Task: estimate the rev-vdW-DF2 result for the band of the symmetric N-C stretch of CH3 bonded to N (3 modes per cell) at the reacting site after the step O-H* + HfCp(NMe2)3 → O-Hf(NMe2)3* + CpH on (101) surface of α-cristobalite SiO$_{2}$ with 4.9 Q³ silanols/nm² (1.6 nm² cell) (remark: not checked against measurements; the product may have lower forms).
Answer: integrated IR absorption intensity per cell, polarised along the surface normal 100 km/mol